Computed values

At the PBEsol level, a neutral O-site vacancy (V_O) (next to 3 Al and 1 Zn) in cubic ordered Mg0.5Zn0.5Al2O4 in F-43m (28-atom cell, from the pure elements) shows an E_f of 5.86 eV. At the PBE level, a neutral Te-on-W antisite in WMoTe4 in P-6m2 (24-atom cell, from the pure elements) (remark: doubtful: it includes the strain energy of another functional's geometry) shows an E_f of 2.66 eV. According to PBE, a neutral Ti vacancy (6-fold site) in Ti3W3Al2C4 in P-3m1 (48-atom cell, from the pure elements) has an E_f of 5.62 eV. At the MACE-MPA-0+D3(BJ) (machine-learned potential) level, a neutral H interstitial in 1T-HfS2 in P-3m1 (27-atom cell, S-rich) shows an E_f of 0.26 eV. According to PBEsol, a neutral N-site vacancy (V_N) in titanium(III) nitride (TiN) (32-atom cell, Ti-rich) has an E_f of -0.97 eV. According to PBE, a neutral Al-site vacancy (V_Al) (site 3 of 3) in rhombohedral Al5GaN6 in R3 (48-atom cell, from the pure elements) has an E_f of 9.07 eV. At the r²SCAN level, a neutral Ta-site vacancy (V_Ta) in monoclinic TaNb2TiC4 in P2/m (32-atom cell, from the pure elements) shows an E_f of 5.32 eV. At the PBE level, a neutral Mg-site vacancy (V_Mg) in tetragonal Ag2MgSiS4 in I-4 (32-atom cell, from the pure elements) (remark: doubtful: it includes the strain energy of another functional's geometry) shows an E_f of 3.84 eV.